formula  space group  system  experiment  theory  remark  E_form [eV per atom]
tetragonal Y₂ZnIn  P4/mmm  -  -  r2SCAN+SOC  -  -0.53
rhombohedral Ba₆Ni₅O₁₅  R32  -  -  optB88-vdW  doubtful: it includes the strain energy of another functional's geometry  -2.15
monoclinic InAl₄As₃Sb₂  C2  -  -  DFT-PBEsol  -  -0.26
orthorhombic Sr₂Ni₂S₅O  Amm2  -  -  DFT-PBEsol  -  -1.02
rhombohedral In₂Al₅P₂As₅  R3m  -  -  DFT-r2SCAN  -  -0.56
tetragonal WMn₂Ga  P4/mmm  -  -  DFT-PBEsol  -  -0.10
monoclinic Pt₄S₆TeSe  Cm  -  -  revTPSS  doubtful: it includes the strain energy of another functional's geometry  -0.28
trigonal TaNbN  P-3m1  -  -  DFT-PBEsol  -  -0.94
Ba2NiSbO6  Fm-3m  -  -  DFT (LDA)  -  -2.19
tetragonal CsAuH₃  I4/mmm  -  -  DFT-PBEsol  -  -0.22
InAlS2Se  Cmc21  sheet, 1 layer  -  PET-OMAD-S+D3(BJ) (machine-learned potential)  -  -0.75
monoclinic In₂Se₂S₃  C2/m  -  -  DFT (LDA)  doubtful: it includes the strain energy of another functional's geometry  -0.33
hexagonal RuRh₃  P6₃/mmc  -  -  r2SCAN+rVV10  doubtful: it includes the strain energy of another functional's geometry  0.05
monoclinic TaIrO₄  C2/m  -  -  DFT-r2SCAN  -  -1.97
cubic TaRuPt₄  F-43m  -  -  DFT-HSE06  doubtful: it includes the strain energy of another functional's geometry  -0.14
tetragonal TaAg₄  I4/m  -  -  r2SCAN+SOC  -  0.41
triclinic HfZr₂S₅Te  P1  -  -  r2SCAN+D3(BJ)  -  -1.72
trigonal LaAl₂C₂  P-3m1  -  -  DFT-PBEsol  -  -0.29
tetragonal Y₃AgZn₂  P4/mmm  -  -  vdW-DF2  doubtful: it includes the strain energy of another functional's geometry  -0.38
orthorhombic Y₃Cu₃Al₂In  Amm2  -  -  DFT-PBEsol  -  -0.48
orthorhombic Zr₄Nb₄Bi₃Sb  Amm2  -  -  DFT-r2SCAN  -  -0.36
orthorhombic SrCaIrPtSn₄  Amm2  -  -  WC  doubtful: it includes the strain energy of another functional's geometry  -0.69
tetragonal TlCuF₃  I4/mcm  -  -  r2SCAN+rVV10+SOC  doubtful: it includes the strain energy of another functional's geometry  -1.83
orthorhombic Cu₂GeS₂Te  Imm2  -  -  r2SCAN+rVV10  -  -0.34
rhombohedral BaSb₂Ga₂O₇  R32  -  -  MS2  doubtful: it includes the strain energy of another functional's geometry  -2.01
Nb10MoW  C2/m  -  -  PET-MAD-S 1.6 (machine-learned potential)  -  -0.02
triclinic Ge₄Se₇O  P1  -  -  LAK  doubtful: it includes the strain energy of another functional's geometry  -0.38
Sc2STe2  Cm  -  -  DFT (LDA)  -  -1.39
triclinic RuAgO₄  P-1  -  -  r2SCAN+D3(BJ)-ATM  doubtful: it includes the strain energy of another functional's geometry  -0.62
monoclinic La₆CO₅  C2/m  -  -  DFT-r2SCAN  -  -2.65
orthorhombic Mg₂Si  Pnma  -  Mg2Si (cubic, Fm-3m): formation enthalpy = -63.59 kJ/mol  PET-OMat-S (machine-learned potential)  -  -0.10
monoclinic Sr₃Ca₃Ga₄P₈  C2  -  -  DFT-HSE06  -  -0.97